Simulation summary

amorphous SiO2 with 4.1 OH per nm², AlCl3 adsorbed, 1.45 nm² cell by transition-state theory on r2SCAN+rVV10 (remark: not checked against measurements; one patch of a glass that a learned potential made; the reference surface relaxed to a lower form; the slab has a lower form) => activation energy for molecular desorption from the Arrhenius equation at 250 °C 1.80 eV, log10(ν_des / s⁻¹) for desorption of the intact molecule at 250 °C 17.2, lg(k_des/s⁻¹), molecular desorption, T = 150 °C -4.3, lg(k_des/s⁻¹), molecular desorption, T = 250 °C -0.2, lg(k_des/s⁻¹), molecular desorption, T = 350 °C 2.6, lg(k_des/s⁻¹), molecular desorption, T = 450 °C 4.6